TiIr2Al5 (space group I4/mmm, no. 139) by vdW-DF-cx → electronic density of states near the Fermi level (within about 0.2 eV) 0.423 states/eV per atom
Cu2MnGeSe4 (space group I-42m, no. 121) by DFT (LDA) → total magnetic moment per atom 0.61 Bohr magnetons per atom
TiHf2S2Se4 (space group P3m1), at 0.5 GPa by SCAN → calculated minimum direct energy gap 0.268 eV
Cu6InSn2 (space group C2/m) by DFT (PBEsol) → density 8.467 g/cm³, average nearest-neighbor distance 2.529 Å, a-axis length 8.310 Å, cell length b 4.165 Å, c lattice constant 8.917 Å, lattice angle β of the conventional cell 111.2 deg
AgGaSO (space group Pc, no. 7), P1 chemical order, 50% hetero-pairs by hybrid DFT (HSE06) (remark: doubtful: it includes the strain energy of another functional's geometry) → relative energy E_rel (reference: I212121 ordering) 12.50 meV atom⁻¹
MgVF6 (space group R-3, no. 148) by GAM → total magnetic moment per atom 0.12 Bohr magnetons per atom
scandium sesquiselenide (space group R-3, no. 148) by DFT (PBEsol) → hole effective mass mh* harmonically averaged over directions 0.287 m₀
CdWN2 (space group P6_3/mmc, no. 194), at the lattice parameters of ZnWN2 by DFT (PBEsol) → elastic stiffness c13 341.5 GPa, elastic stiffness c33 715.1 GPa, elastic stiffness c44 153.2 GPa, ν_VRH 0.341, polycrystalline longitudinal sound velocity 7.003 km s⁻¹, isotropic aggregate VS 3.437 km s⁻¹